Calculated properties

[r²SCAN] ScYSi2O7 [C2], on the lattice of ScInSi2O7: hole mass (harmonic mean over directions) = 2.836 m_e
[r²SCAN] ordered Al0.5Ga0.5BN2 [Amm2]: hole mass (harmonic mean over directions) = 0.618 m_e
[WC] NbS2Cl2 [C2/m], -1.2% [001] uniaxial strain (remark: doubtful): hole mass (harmonic mean over directions) = 2.101 m_e
[PBE] Hf8O13 [R-3], +1.6% (10-10) biaxial strain (remark: doubtful): hole mass (harmonic mean over directions) = 0.786 m_e, energy relative to the unstrained cell = 4.780 meV/atom
[r²SCAN] WMoS4 [P-6m2]: hole mass (harmonic mean over directions) = 0.647 m_e
[GFN1-xTB (tight binding)] ordered Ge0.3Si0.7 [Cm], +2.4% [100] uniaxial strain: hole mass (harmonic mean over directions) = 0.241 m_e, energy relative to the unstrained cell = 4.640 meV/atom, uniaxial stress, positive in tension = 2.708 GPa
[r²SCAN] Li8PbO6 [R-3], P = 2.5 GPa (remark: doubtful): hole mass (harmonic mean over directions) = 1.527 m_e
[PBEsol] ordered Hg0.2Cd0.4Zn0.4S [R3m], +3% (0001) biaxial strain: hole mass (harmonic mean over directions) = 0.245 m_e, energy relative to the unstrained cell = 12.71 meV/atom, mean in-plane stress, positive in tension = 2.934 GPa
[rSCAN] ScLuAl2O6 [P-3m1]: hole mass (harmonic mean over directions) = 1.108 m_e
[mBJ] CsRbCd2F6 [Fm-3m] (remark: doubtful): hole mass (harmonic mean over directions) = 1.287 m_e
[PBEsol] B1 NaH, +1.2% [001] uniaxial strain (remark: doubtful): hole mass (harmonic mean over directions) = 1.387 m_e
[r²SCAN] CsTlCl3 [Fm-3m]: hole mass (harmonic mean over directions) = 0.613 m_e